First-principles data

Formula & Case & Functional & Remark & Trap energy E$_{T}$ − E$_{V}$ for the 0/-1 transition, with respect to the InAs valence band [eV] \\
\hline
In vacancy near the In-terminated InAs(001)/HfO$_{2}$ interface & 6.7 Å into the InAs from interface 2, the lower cation-terminated (001) face of InAs against HfO2, at a site bonded to 4 As & HISS & one site in one model; one charge is only metastable; the defect moves or rebonds away from this site; a broken-symmetry spin state; the same calculation in HSE06 missed its lab check & 0.61 \\